Simulation summary

Calculations on KLaSrF6 (P3) with r2SCAN (remark: doubtful) yield an elastic-constant Debye temperature TD of 353.2 K.
Calculations on Al2GaN3 (Immm) (at 6 GPa) with r2SCAN yield a longest Al–neighbour distance in the first coordination sphere of 2.039 Å and a volume change of -2.127 %.